Computed values

## BaIr2P2 (space group I4/mmm)
PBEsol results
intrinsic resistivity at 300 K: 36.4 μΩ·cm

## ordered W0.125Mo0.875 (space group Cmmm, no. 65)
PBEsol results
intrinsic resistivity at 300 K: 5.6 μΩ·cm

## Nb2Ta2CN3 (space group P3m1, no. 156), with the lattice vectors of Nb2Mo2CN3
r2SCAN results
intrinsic resistivity at 300 K: 62.6 μΩ·cm

## Ba2AlAu (space group P3m1, no. 156)
PBEsol results
intrinsic resistivity at 300 K: 168.6 μΩ·cm

## Ta3Ir2In3 (space group P-62m, no. 189)
PBEsol results
intrinsic resistivity at 300 K: 69.3 μΩ·cm

## TaNbAl (space group I4mm)
PBEsol results
intrinsic resistivity at 300 K: 51.4 μΩ·cm

## MgAuZn2 (space group I-4m2, no. 119)
PBEsol results
intrinsic resistivity at 300 K: 7.9 μΩ·cm

## TiVNi (space group I4mm, no. 107), with the lattice vectors of TiNbNi
PBEsol results
intrinsic resistivity at 300 K: 76.5 μΩ·cm

## Cu2In2SnSb (space group P-4m2)
r2SCAN results
intrinsic resistivity at 300 K: 11.3 μΩ·cm

## YAgNiB2C (space group I-4m2)
PBEsol results
intrinsic resistivity at 300 K: 36.1 μΩ·cm

## AgAl7 (space group C2/m, no. 12), with the lattice vectors of CuAl7
r2SCAN results
intrinsic resistivity at 300 K: 5.2 μΩ·cm

## TiAlSi (space group Cmcm, no. 63), with the lattice vectors of TiGaSi
PBEsol results
intrinsic resistivity at 300 K: 22.0 μΩ·cm

## W4GaGeC2 (space group P-6m2, no. 187), with the lattice vectors of V4GaGeC2
r2SCAN results
intrinsic resistivity at 300 K: 31.8 μΩ·cm

## BaCaCu2Si2 (space group P-3m1, no. 164)
r2SCAN results
intrinsic resistivity at 300 K: 22.5 μΩ·cm

## Ta2NbIr (space group Fm-3m, no. 225)
PBEsol results
intrinsic resistivity at 300 K: 16.9 μΩ·cm

## Mg3Y2Hf (space group P4/mmm, no. 123)
PBEsol results
intrinsic resistivity at 300 K: 92.0 μΩ·cm

## TaNbW2 (space group P2/m)
r2SCAN results
intrinsic resistivity at 300 K: 7.8 μΩ·cm

## HfScCu (space group I4mm, no. 107)
PBEsol results
remark: doubtful
intrinsic resistivity at 300 K: 105.4 μΩ·cm

## Nb2BSb (space group P63/mmc), on the lattice of Nb2BAs
r2SCAN results
intrinsic resistivity at 300 K: 26.8 μΩ·cm

## Ti6GaAs2 (space group P-62m)
PBEsol results
remark: doubtful
intrinsic resistivity at 300 K: 36.3 μΩ·cm

## Zr2InSn (space group P4/mmm)
r2SCAN results
intrinsic resistivity at 300 K: 18.9 μΩ·cm

## Hf2PdAl3 (space group R-3m), on the lattice of Hf2NiAl3
PBEsol results
intrinsic resistivity at 300 K: 32.9 μΩ·cm

## BaPtAl2 (space group R-3m, no. 166)
r2SCAN results
intrinsic resistivity at 300 K: 42.5 μΩ·cm

## W2MoSi (space group P42/mmc, no. 131)
r2SCAN results
intrinsic resistivity at 300 K: 13.8 μΩ·cm

## HfZrCu (space group P4/nmm, no. 129)
r2SCAN results
intrinsic resistivity at 300 K: 32.7 μΩ·cm

## VMo (space group Cmm2, no. 35)
PBEsol results
intrinsic resistivity at 300 K: 8.7 μΩ·cm

## TaCu2Al3 (space group P4/mmm, no. 123), with the lattice vectors of TaCu2Zn3
PBEsol results
intrinsic resistivity at 300 K: 20.9 μΩ·cm

## BaNaMg2In2 (space group P-3m1, no. 164)
r2SCAN results
intrinsic resistivity at 300 K: 45.7 μΩ·cm

## MoTi4C5 (space group I4/m)
r2SCAN results
intrinsic resistivity at 300 K: 41.2 μΩ·cm

## IrCu2Al3 (space group Cmmm, no. 65)
PBEsol results
intrinsic resistivity at 300 K: 13.2 μΩ·cm

## Ir3Zn (space group Pmmm, no. 47)
r2SCAN results
intrinsic resistivity at 300 K: 14.8 μΩ·cm

## Ca2Pd2Mg (space group Immm)
r2SCAN results
intrinsic resistivity at 300 K: 7.3 μΩ·cm